First-principles data

Mg2O4Si (No. 36), manganese-on-magnesium substitution (Mn_{Mg}) (6-fold site), substituted fraction x = 1/12 / HSE06 / cell parameter a: 2.764 Å / unit-cell parameter b: 9.429 Å / unit cell dimension c: 9.387 Å / mean dopant-site bond length (CN = 6): 2.126 Å / atomic volume change ΔΩ/Ω0: 1.093 %
AlAs6Ga7P2 (No. 160), indium-on-gallium substitution (In_{Ga}) (site 4 of 7), substituted fraction x = 1/21 / r2SCAN / cell parameter a: 3.983 Å / unit cell dimension c: 78.04 Å / mean dopant-site bond length (CN = 4): 2.563 Å / atomic volume change ΔΩ/Ω0: 0.984 %